| crystal | system | functional | remark | mixing enthalpy ΔH_mix with respect to Ga3TeSe2 and Ga3TeS2 in the same 2D structure [meV atom⁻¹] |
|---|---|---|---|---|
| Ga3TeSeS | two-dimensional crystal | rSCAN | doubtful: it includes the strain energy of another functional's geometry | 0.626 |